r2SCAN meta-GGA predicts that cubic ZrIrPdAl in F-43m, cubic has a number of electrons in occupied 4d states per Zr atom of 2.9, a band center ε_4d − EF of occupied Zr states of -3.46 eV, a number of electrons in occupied 5d states per Ir atom of 8.0, a band center ε_5d − EF of occupied Ir states of -3.25 eV, a number of electrons in occupied 4d states per Pd atom of 9.2 and a band center ε_4d − EF of occupied Pd states of -3.98 eV.
r2SCAN meta-GGA predicts that monoclinic La4Pd5Cu2 in P2/m, monoclinic has a number of electrons in occupied 3d states per Cu atom of 9.7 and a band center ε_3d − EF of occupied Cu states of -2.96 eV.
r2SCAN+rVV10 gives triclinic C11H8IN3O in P-1, triclinic a number of electrons in occupied 2p states per N atom of 3.4, a barycentre of the filled part of the N 2p band referenced to the valence band edge Ev of -4.89 eV, a number of electrons in occupied 5p states per I atom of 4.9 and a barycentre of the filled part of the I 5p band referenced to the valence band edge Ev of -1.82 eV.
r2SCAN+rVV10 gives C9H6FNO2 in P21/c a number of electrons in occupied 2p states per C atom of 2.6, a barycentre of the filled part of the C 2p band referenced to the valence band edge Ev of -5.22 eV, a number of electrons in occupied 1s states per H atom of 0.6, a barycentre of the filled part of the H 1s band referenced to the valence band edge Ev of -6.90 eV, a number of electrons in occupied 2p states per O atom of 4.6 and a barycentre of the filled part of the O 2p band referenced to the valence band edge Ev of -4.65 eV.